Task: estimate the r2SCAN molecular dynamics result for the recoil ejection of SiH from the surface of H-passivated Si(110) (one H per top-layer Si) (kick 25° from the outward normal at a random open azimuth to the group SiH as a whole, which has 3 Si-Si bonds to the surface and whose Si lies 1.22 Å below the highest atom, 1.25 nm² cell at 0 K, one trajectory after a recoil of 11.61 eV).
Answer: sphere-integrated magnetic moment on the SiH fragment after 66.26 fs 0.00 Bohr magnetons, sphere-integrated magnetic moment on the SiH fragment after 81.82 fs 0.15 Bohr magnetons and sphere-integrated magnetic moment on the SiH fragment after 100.91 fs 0.23 Bohr magnetons

Task: estimate the r2SCAN molecular dynamics result for the recoil ejection of SiH from the surface of dimerized Si0.5Ge0.5(100) (2×1) with one H adsorbed on every dimer atom (kick 25° from the outward normal at a random open azimuth to the group SiH as a whole, which has 3 Si-Ge bonds to the surface and whose Si lies 1.47 Å below the highest atom, 1.22 nm² cell at 0 K, one trajectory after a recoil of 8.095 eV).
Answer: sphere-integrated magnetic moment on the SiH fragment after 138.88 fs 0.26 Bohr magnetons and sphere-integrated magnetic moment on the SiH fragment after 178.57 fs 0.26 Bohr magnetons